According to r2SCANh, rhombohedral Ba3Sm4O9 (space group #146) (remark: 4f levels left out) has a calculated E_g (with SOC) of 4.74 eV.